First-principles data

Cu1 Fr5 O2 S1 (space group P4/mmm) was studied in DFT-PBEsol, where its average electron effective mass equals 0.39 m0.